Computed values

TASK on r²SCAN+rVV10 geometries gives a tetragonal PbTiO3(001) thin film (space group P4mm) with platinum (001) top and bottom electrodes shorted together (16 cation planes thick, ending in TiO2 below and PbO above, fcc Pt strained to fit the film, abrupt single-domain model) (remark: not checked against measurements; a band edge is near the Fermi level in r2SCAN+rVV10, so carriers may spill into the film; such voltages were far off in lab checks, mostly with the wrong sign) a (φn^top − φn^bottom)/e at zero displacement field of 0.65 V.
a mean-field microkinetic model on RPBE//rev-vdW-DF2 (worse than guessing on published processes) gives the thermal ALD cycle Ru(dmbd)(CO)3 / purge / HCOOH / purge for Ru on Ru(0001) (doses: 10 Pa for 2 s then 100 Pa for 10 s, with 5 s purges, dmbd: 2,3-dimethylbutadiene) (remark: this model missed its lab check; the model has no sink for the precursor's carbon, so any that stays limits growth; no growth of Ru, with solid C favoured; that may be false, as this functional puts deposition too far uphill) a net growth per cycle (GPC) of Ru at 100 °C of 0.00 atoms/nm² and a net growth per cycle (GPC) of Ru at 400 °C of 0.14 atoms/nm².
HSE06 predicts that a Ge dangling bond (backed by three O) with P in place of the Ge near the interface of nitrided GeO2 on Ge(001) (5.1 Å into the a-GeO2 from interface 1) (remark: one site in one model; shallow levels aren't counted) has a defect charge stable across the Ge bandgap of 0.00 e.
PBEsol on HSE06 geometries predicts that the Sn_Si-F_i complex in alpha-quartz SiO2 [P3221] (charge 0, spin 1/2, about C1 symmetry, nucleus: F with 1 Sn at 2.02 Å and 1 O at 2.06 Å, part of the defect, 2.06 Å from the atom with the most spin) (remark: HSE06, which gave the structure, may spread the hole too far; in a test radical the isotropic part was over 25% off the all-electron value) has an isotropic ¹⁹F hyperfine coupling constant of 143 MHz and a ¹⁹F axial hyperfine parameter (A∥ − a_iso)/2 of 542 MHz.
scalar-relativistic MP2 gives the Ge–Os pair (neutral atoms, isolated) (lowest electronic state found, relative to the separated-atom limit) (remark: not checked against measurements; lacks spin-orbit coupling, which matters here) a two-body interaction energy at 1 Å separation of 179.2 eV, a two-body interaction energy at 1.1 Å separation of 111.6 eV, a two-body interaction energy at 1.2 Å separation of 69.54 eV, a two-body interaction energy at 1.4 Å separation of 25.92 eV, a two-body interaction energy at 1.5 Å separation of 14.38 eV and a two-body interaction energy at 1.6 Å separation of 6.956 eV.
PBEsol with a finer k-mesh on r²SCAN+rVV10 geometries predicts that an MFM capacitor at V = 0 (film: Pca21 Hf0.5Zr0.5O2 (001), both electrodes: Mo (110)) (8 cation planes thick, ordered alloy, bcc Mo strained to fit the film, abrupt single-domain model, polarization counted from cubic fluorite, with 1/2 O removed and 1/2 N added for each outermost cation at its top interface) (remark: not checked against measurements) has an areal energy difference ΔE/A (polarised up minus polarised down) of -0.15 J m⁻².
RPBE ΔSCF on r²SCAN+rVV10 geometries predicts that a C atom (in CH3; bonded to 3 H, and to O of the surface) of reacted AlMeCl2 (split into AlCl2 (on Ir and O) and CH3 (on O)) on p(2×2)-O/Ir(111) (0.25 ML, fcc hollow) (adsorbate coverage of 0.98 per nm²) (remark: its lab check passed, but had no case like this; other products may be lower) has an EB(C 1s) (EF = 0, calibrated to one experimental line) of 285.33 eV.
r²SCAN+rVV10 predicts that the band of the bend of NH bonded to two Si (mixed with the umbrella of CH3 bonded to Si; one mode per cell) at the reacting site after the step N-H* + SiMe3(NMe2) → N-SiMe2(NMe2)* + CH4 on β-Si3N4(0001) with 6.0 NH2 and 6.0 NH per nm² (1.5 nm² cell) (remark: such values missed their lab check in r2SCAN+rVV10; the product may have lower forms) has a harmonic normal-mode frequency of 1256 cm-1.
a collision-limit estimate on CCSD(T)//PBE0-D3(BJ) predicts that the gas-phase reaction CuCp(PH3) → CuCp + PH3 (remark: not checked against measurements) has a log10 of the upper-bound first-order rate constant (s⁻¹) in the high-pressure limit at 200 °C of -2.4, a log10 of the upper-bound first-order rate constant (s⁻¹) in the high-pressure limit at 300 °C of 1.1 and a log10 of the upper-bound first-order rate constant (s⁻¹) in the high-pressure limit at 400 °C of 3.6.
HSE06+D3(BJ)//r²SCAN+rVV10 predicts that one Fe adatom on the clean monoclinic HfO2(-111) surface (unreacted with the surface) (remark: the same calculation in r2SCAN+rVV10 missed its lab check; rests on an intact structure that is metastable against reacting with the surface) has a binding energy relative to the free atom (positive = bound) of 1.69 eV.
r2SCAN gives the Mo(110)/HfN(001)/Mo(110) stack (bcc Mo, 4 atomic planes of rocksalt HfN) (stacking sequence from the bottom, 7:5:7 surface-cell match, coherency strain at most 1.7%, relative azimuthal rotation of close-packed rows between neighbours 9° then 9°) (remark: an idealized interface) an interlayer distance from the HfN to the overlying Mo of 2.61 angstrom, a shortest N-Mo distance across the top HfN/Mo interface of 2.35 angstrom and a shortest Hf-Mo distance across the top HfN/Mo interface of 2.64 angstrom.
harmonic transition-state theory on rev-vdW-DF2 predicts that the reaction Mo(PF3)2* → Mo(PF3)* + PF3* on Si-terminated Mo3Si(110) (remark: this method missed its lab check on barriers) has a base-10 logarithm of the forward reaction rate constant in s⁻¹ at 200 °C of 2.0, a base-10 logarithm of the forward reaction rate constant in s⁻¹ at 300 °C of 4.1, a base-10 logarithm of the forward reaction rate constant in s⁻¹ at 400 °C of 5.6 and a log10 kb (s⁻¹ per site, unit coverages) at 300 °C of 4.3.
LAK on r²SCAN geometries predicts that 3C-SiC (F-43m) with Sn on 3.7% of the Si sites (1.8×10²¹ cm⁻³) (periodic array of neutral dopants, at the undoped r2SCAN lattice, no spin-orbit coupling) (remark: not checked against measurements) has a conduction electron group velocity as a fraction of the undoped band's at the filling level for one electron per dopant atom, corrected for folding by the dopant superlattice of 1, a Bloch spectral weight of the unfolded CB where EF would lie if each dopant donated one electron of 98 %, a fraction of conduction-band weight on tin at the level one electron per dopant would fill to of 4.2 % and a percentage contribution of the replaced atom to the undoped conduction band, at the level it would fill to if each dopant gave one electron of 2.6 %.
PBEsol gives antipolar orthorhombic (Pbca) HfO2 with Ce on 6.25% of the cation sites (clamped to the polar phase's (001) plane at -3% biaxial strain, in its own lowest orientation, one quasi-random Hf30Ce2O64 cell) (remark: not checked against measurements) a smallest pseudocubic lattice constant of 4.894 angstrom, a middle pseudocubic lattice parameter of 5.090 angstrom and a longest pseudocubic lattice constant of 5.284 angstrom.
r2SCAN predicts that an O atom (bonded to 2 In and 1 Ga; 3.59 Å from the defect) at interstitial H (charge +1; as a hydroxyl; nearest metals Zn at 2.3 Å, Ga at 2.4 Å, Zn at 2.7 Å, In at 2.8 Å and Ga at 2.9 Å) in amorphous mixed oxide of indium, gallium and zinc in the atomic proportions 3:1:2 (remark: not checked against measurements; a learned potential made the glass; without the cell's charged background, about 0.2 eV higher per unit of positive charge; with the core hole its sign may differ) has an initial-state chemical shift of the O 1s binding energy from its mean in the defect-free film of 0.55 eV and an O 1s binding energy shift without final-state effects, relative to the same atom in the absence of the defect of 0.04 eV.
HSE06 (partly with r²SCAN force constants) + T-matrix and Boltzmann transport gives Sn_In in ZnInGaO4 [R3m] (ordered host, 1×10²⁰ defects per cm³ in charge state +1, excluding free-carrier scattering) (remark: the same calculation in r2SCAN missed its lab check on dopants that give free carriers; the real, disordered material conducts heat much less well) an average phonon-defect relaxation rate 1/τ at 0.5 THz, mass mismatch only of 1.7e-05 ns⁻¹, an average phonon-defect relaxation rate 1/τ at 1 THz, mass mismatch only of 0.00027 ns⁻¹, an average phonon-defect relaxation rate 1/τ at 1.5 THz, mass mismatch only of 0.0016 ns⁻¹, an average phonon-defect relaxation rate 1/τ at 2 THz, mass mismatch only of 0.0055 ns⁻¹, an average phonon-defect relaxation rate 1/τ at 3 THz, mass mismatch only of 0.66 ns⁻¹ and an average phonon-defect relaxation rate 1/τ at 4 THz, mass mismatch only of 0.14 ns⁻¹.
PBEsol gives Os (hcp) bicrystal with a (30-32) symmetric tilt boundary, rotation axis [1-210] (remark: the same calculation in r2SCAN missed its lab check) a grain boundary energy per unit area of 2.168 J m⁻².
r²SCAN+rVV10 predicts that the reaction Hf* + 4 F* + 2 SiCl4(g) → Hf vacancy + HfF2Cl2(g) + 2 SiFCl3(g) at a top Hf atom (originally bonded to already come out onto the surface, 6.3 Å from its site, and has 6 F) on fluorinated monoclinic HfO2(-111), with 18.3 F per nm² (in a rebuilt form of the surface, 1.31 nm² cell) (remark: this method missed its lab check on which materials etch; the surface has many rebuilt forms, and lower ones may exist; the surface is metastable, as it has a lower form) has an overall reaction energy, normalized per atom removed of 2.13 eV.
r²SCAN + T-matrix predicts that P_Sb in AlSb (neutral charge state) (remark: not checked against measurements) has a phonon-scattering resonance frequency f_res of 3.2 THz.
ωB97M-V/C-PCM//B3LYP-D4 gives Si-Si bond oxidation by H2O2 in water (silicon cluster model Si(SiH3)2(OH)-SiH3) (with 2 extra water molecules treated explicitly, 1 mol L⁻¹ etchant, oxidation via a multistep mechanism) (remark: this method missed its lab check) a relative Gibbs energy of the pre-reactive complex (25 °C, separated reactants as zero) of 18.6 kJ/mol, a Gibbs free energy of the intermediate (adduct) relative to the separated reactants at 25 °C of 99.7 kJ/mol, a ΔG(TS2) vs. separated reactants (Si–O formation, Si–Si and O–O scission, H transfer, 25 °C) of 113.4 kJ/mol and a G_rel of the product complex (25 °C, reference: infinitely separated reactants) of -508.1 kJ/mol.
PBEsol predicts that Si-doped t-ZrO2 (P42/nmc, 6.25% Si on cation sites) (Zr30Si2O64 SQS supercell, one configuration, matched to the polar phase's (111) plane at +3% biaxial strain, own lowest-energy orientation) (remark: not checked against measurements; the tetragonal cell is distorted, and is tetragonal only on average) has a smallest pseudocubic lattice constant of 5.082 angstrom, a middle pseudocubic lattice parameter of 5.164 angstrom and a longest pseudocubic lattice constant of 5.227 angstrom.
CCSD(T)//ωB97X-D3(BJ) predicts that the gas-phase dissociative electron attachment e⁻ + Ge(O)Me → GeMe⁻ + O (remark: not checked against measurements) has a 0 K thermochemical limit for the reaction of 3.86 eV.
DD-r²SCAN gives Be_Si in 4H-SiC [P63mc] (lowest-energy configuration for each charge state) (remark: not checked against measurements) a (-/2-) double acceptor level above the valence band of 1.36 eV, a linear pressure coefficient of ε(-1/-2) − E_VBM of -3 meV/GPa and a rate of change with pressure of EC − ET for the (-1/-2) level of 6 meV/GPa. Experiment gives SiC (phase not stated) a defect level above the valence band of 0.6 eV (for Be, Hall mobility, acceptor, one of two levels of double acceptor, simplified analysis, Hall measurements).
B2GP-PLYP-D3(BJ)//ωB97X-D3(BJ) predicts that the fragmentation of gaseous Ni(OH) into Ni⁻ and OH upon electron attachment (remark: not checked against measurements; the double hybrid and the other functionals disagree; spin-contaminated; an electronic state is unsure) has a 0 K thermochemical limit for the reaction of 1.55 eV.